Within r2SCAN, Y2Ru5GeSi2 [P4/mbm] is found to have an average interband contribution to Im(ε) in the 800–2500 nm range of 14.
C12H12N2O16Yb2 [P-1] was studied in r2SCAN+rVV10, where its calculated minimum direct band gap equals 0.89 eV and its calculated band gap with SOC equals 0.82 eV.
VCo4Ga5 [P4/mmm] was studied in r2SCAN, where its stiffness coefficient c11 equals 279 GPa, its stiffness coefficient c12 equals 85.7 GPa, its stiffness coefficient c13 equals 123 GPa, its stiffness coefficient c33 equals 203 GPa, its stiffness coefficient c44 equals 120 GPa and its stiffness coefficient c66 equals 92.2 GPa.
YBi2Cu2O4Se2 [I4/mmm] was studied in r2SCAN, where its N(EF) equals 0.21 per eV per atom.
MnTiMoO6 [P42nm] was studied in r2SCAN+U, where its number of electrons in occupied 3d states per Mn atom equals 4.9, its centroid of the occupied Mn 3d PDOS (E_VBM = 0) equals -3.82 eV, its number of electrons in occupied 3d states per Ti atom equals 1.8, its centroid of the occupied Ti 3d PDOS (E_VBM = 0) equals -4.35 eV, its number of electrons in occupied 4d states per Mo atom equals 3.4 and its centroid of the occupied Mo 4d PDOS (E_VBM = 0) equals -4.57 eV.
La4AuTe3 [Cmmm] was studied in r2SCAN+rVV10, where its K0 equals 59 GPa.
Within r2SCAN, Gd2Ni7 [R-3m] is found to have a number of electrons in occupied 5d states per Gd atom of 2.4, a gadolinium 5d band centre (filled states only, Fermi level at zero) of -2.80 eV, a number of electrons in occupied 4f states per Gd atom of 7.1, a gadolinium 4f band centre (filled states only, Fermi level at zero) of -4.82 eV, a number of electrons in occupied 3d states per Ni atom of 8.8 and a nickel 3d band centre (filled states only, Fermi level at zero) of -1.98 eV.
Y6P2Se3S [C2/m] was studied in r2SCAN, where its dNN(Y–P) equals 2.73 angstrom, its dNN(Y–S) equals 2.78 angstrom and its dNN(Y–Se) equals 2.93 angstrom.